{"formula": "CeOs2Si2", "sg": "#139", "xc": "BEEF-vdW", "volume [A^3/atom]": 17.3}
{"formula": "ZrTa2NbN4", "sg": "P4mm", "case": "(110) surface, 4.4 Å film", "xc": "r2SCAN", "calculated band-gap energy [eV]": 0.00}
{"formula": "Ga2In3BAsSb5", "sg": "#25", "xc": "r2SCAN", "volume [A^3/atom]": 28.9}
{"formula": "Pb3Sn2S3Se2(110)", "sg": "#107", "case": "thickness t = 8.9 Å", "xc": "r2SCAN", "calculated band-gap energy [eV]": 0.91}
{"formula": "Ba2FeTaO6", "sg": "#123", "case": "Ba_i (q = 0), 30-site supercell", "xc": "LDA", "remark": "not the ground state", "average DOS within approximately ±0.4 eV of the Fermi level [states/eV per atom]": 0.254, "spin polarization near EF [%]": -52.80, "total spin magnetic moment of the cell [μ_B]": 11.71, "largest single-site spin moment (m_max) [μ_B]": 3.308}
{"formula": "CaBi2F8", "sg": "I4/mmm", "xc": "PBEsol", "elastic tensor component C33 [GPa]": 101.2, "elastic tensor component C44 [GPa]": 18.92, "polycrystalline Poisson's ratio ν (Hill average)": 0.328, "vL (polycrystal) [km s⁻¹]": 4.090, "vt (polycrystal) [km s⁻¹]": 2.071, "θD from the mean sound velocity [K]": 276.4}
{"formula": "Mg6YSc3Co4", "sg": "#8", "xc": "r2SCAN", "average distance d_avg from Y to the 6 nearest atoms [angstrom]": 2.773, "average distance d_avg from Sc to the 6 nearest atoms [angstrom]": 2.701}
{"formula": "La5PbSiO12", "sg": "#5", "xc": "HSE06", "remark": "doubtful: the cell and its end members may not have kept one structure", "ΔE_mix vs. C2/m La5Pb2O12 and C2/m La5Si2O12 [meV per atom]": -12.98}
{"formula": "Ag2AsSe3(010)", "sg": "#44", "case": "thickness t = 6.0 Å", "xc": "r2SCAN", "remark": "doubtful", "average DOS within approximately ±0.2 eV of the Fermi level [states/eV per atom]": 0.349}
{"formula": "YSc3O6", "sg": "Pmn21", "xc": "PBEsol", "volume [A^3/atom]": 10.8}
{"formula": "Ta2NbWSi8", "sg": "#10", "case": "Nb_Ta (q = 0) (site 2 of 2), 24 atoms per supercell, pure elements as reference", "xc": "SCAN", "remark": "doubtful: it includes the strain energy of another functional's geometry", "energy of formation [eV]": -0.20}
{"formula": "Ti2IrRh(001)", "sg": "#63", "case": "thickness t = 6.4 Å", "xc": "PBEsol", "E_surf [J/m2]": 2.41}
{"formula": "KHS", "sg": "R3m", "case": "(11-20) surface, 4.9 Å film", "xc": "HSE06", "electron affinity χ [eV]": 1.56}
{"formula": "TaNb3Pt5", "sg": "#44", "xc": "PBEsol", "volume [A^3/atom]": 16.0}
{"formula": "Co2PtNi2", "sg": "#139", "xc": "EAM (force field)", "bulk modulus K [GPa]": 184}
{"formula": "Ni5Ga2Sb", "sg": "#139", "case": "Sb_Ga (q = 0), 32 atoms per supercell, pure elements as reference", "xc": "r2SCAN", "energy of formation [eV]": 1.79}
{"formula": "KAgSe(100)", "sg": "#129", "case": "thickness t = 8.9 Å", "xc": "TM", "electron affinity χ [eV]": 2.79}
{"formula": "Ba2As", "case": "(100) film, about 10 Å thick, with Ca for the outermost Ba", "xc": "HISS+SOC", "calculated band-gap energy [eV]": 0.00}
{"formula": "TiMo3Ga2C2(11-20)", "sg": "#156", "case": "thickness t = 6.1 Å", "xc": "LDA", "electron work function [eV]": 4.13}
{"formula": "FeNiB", "sg": "#51", "case": "V_B (q = 0) (next to 3 Fe and 6 Ni), 36 atoms per supercell, pure elements as reference", "xc": "HSE06", "remark": "doubtful: it includes the strain energy of another functional's geometry", "energy of formation [eV]": 0.71}
{"formula": "ScTi2Pt9", "sg": "P4/mmm", "case": "neutral H interstitial, 24-atom cell, from the pure elements", "xc": "LAK", "remark": "doubtful: it includes the strain energy of another functional's geometry", "energy of formation [eV]": 0.96}
{"formula": "Ca2Pt2Ge", "sg": "Fdd2", "case": "neutral Ge vacancy, 30-atom cell", "xc": "HSE12", "average DOS within approximately ±0.4 eV of the Fermi level [states/eV per atom]": 0.262}
{"formula": "Mo3Ru2Ni", "sg": "P-6m2", "xc": "PBEsol", "bulk modulus K [GPa]": 282}
{"formula": "ordered Cd0.8Zn0.2S", "sg": "#44", "xc": "HSE06", "calculated band-gap energy [eV]": 2.26}